Simulation summary

Calculations on Mg₂HgSe₃ [Cc] with r²SCAN+rVV10 yield a lattice thermal conductivity in its best direction at 300 K by the Boltzmann equation in r2SCAN of 1.30 W/(m K).